Calculated properties

Compound, Symmetry, System, Functional, Remark, WF [eV]
HfB12, Fm-3m, "(001) surface, 7.3 Å film", r2SCAN meta-GGA, doubtful, 5.5
TaNiGe, Pnma, "(001) surface, 10.7 Å film", HSEsol, -, 4.3
Pd2AsTe, P-6m2, "(11-20) facet, 4.0 Å thin film", MGGAC, -, 5.0
Rh2Zn4GeSi, P-6m2, "(11-20) surface, 8.1 Å film", r2SCAN+SOC, -, 4.7
VNb3Te8, R-3m, "freestanding sheet, 3-layer slab", HSE06+D3(BJ), not the ground state; doubtful, 4.9
RuGeSi, P4/nmm, "(0 0 1) facet, 10.7 Å thin film", mBEEF, doubtful, 4.9
AgAu, P-3m1, "(10-11) facet, 9.6 Å thin film", PBEsol+D3(BJ), -, 4.9
TiSc4N5, I4/mmm, "(1 1 0) facet, 4.4 Å thin film", optB88-vdW, -, 2.4
AlGaPd, I4mm, "(1 0 0) facet, 6.7 Å thin film", r2SCAN+D3(BJ)-ATM, -, 4.7
Li, -, "(0001)-oriented film, about 15 Å thick, with silver in place of the outermost lithium", HSE12, doubtful, 3.8
Mo2P3As, Cm, "(0 1 0) facet, 6.3 Å thin film", r2SCAN meta-GGA, -, 4.6
MoTi4N4, I4/m, "(1 0 0) facet, 13.2 Å thin film", GGA-PBEsol, -, 3.1
Sn2Ni4Sm, I4/mcm, "(1 0 0) facet, 7.6 Å thin film", GGA-PBEsol, -, 4.5
MoTaN2, P-3m1, "(11-20) facet, 8.6 Å thin film", GGA-PBEsol, -, 3.8
ScAgZnAl, F-43m, "(110) surface, 9.1 Å film", optPBE-vdW, -, 4.3
RhYGe, Pnma, "(1 1 0) facet, 7.2 Å thin film", r2SCAN+SOC, -, 3.7